Computed values

formula & space group & system & theory & remark & top optical phonon [cm-1] \\
\hline
La2SH4 & R-3m & on the lattice of Ac2SH4 & GGA-PBEsol & without LO-TO splitting & 951 \\